DFT results

crystal  space group  system  method  calculated widest gap near the Fermi level [eV]  calculated gap between filled and empty levels [eV]
Zn4Cd2S3Te3  P3m1  substitutional Hg impurity at the Cd site (next to 3 S and 1 Te), 1 out of 8  r²SCAN  0.298  0.298